First-principles data

amorphous Ga-Zn oxide (Ga:Zn = 1:5), Zn atom (bonded to 4 O; 3.48 Å from the defect) at interstitial H (charge +1; as a hydroxyl; nearest metals Ga at 2.4 Å, Zn at 2.4 Å, Zn at 2.5 Å, Ga at 2.6 Å and Zn at 2.7 Å) | HSE06 on r²SCAN geometries (remark: such values missed their lab check; a learned potential made the glass; the sign means little, as η is near 1) | quadrupole coupling C_Q of ⁶⁷Zn 18.8 MHz
first-order saddle point of the gas-phase ligand-exchange reaction Hf(CH3O)4 + SiH3N(CH3)2 -> Hf(N(CH3)2)(CH3O)3 + SiH3OCH3, reaction path with 2S+1 = 1 | ωB97X-D3(BJ) | Si-O distance (forming bond) 1.65 Å | Si-O Mayer bond order (forming bond) 1.09
a-InGaZnO4, reaction Ga-O + HBr → Ga-Br + H-O of one molecule with one Ga-O bond, avg. over 3 typical bond sites | rev-vdW-DF2 on r²SCAN+rVV10 geometries (remark: the same calculation in r2SCAN+rVV10 missed its lab check on reaction energies; a learned potential made the glass; the search is unsure in glasses with a metal; at some sites the attacked bond doesn't fully break; at some sites it includes a lasting rearrangement of the glass) | reaction energy (from the free gas and the empty glass, negative if favourable) 1.77 eV
titanium(III) nitride (#225), ordered alloy with oxygen at a site fraction x = 1/8 on the nitrogen sublattice, neutral Ti8N7O cell of symmetry Fm-3m, in tension along [100], other stresses relaxed | r2SCAN | distance between the Ti-O neighbours that the load stretches most (at 0% tensile strain) 2.211 Å | distance between the Ti-O neighbours that the load stretches most (at 1% tensile strain) 2.244 Å | distance between the Ti-O neighbours that the load stretches most (at 2.5% tensile strain) 2.296 Å | distance between the Ti-O neighbours that the load stretches most (at 5% tensile strain) 2.391 Å | distance between the Ti-O neighbours that the load stretches most (at 7.5% tensile strain) 2.488 Å | distance between the Ti-O neighbours that the load stretches most (at 10% tensile strain) 2.585 Å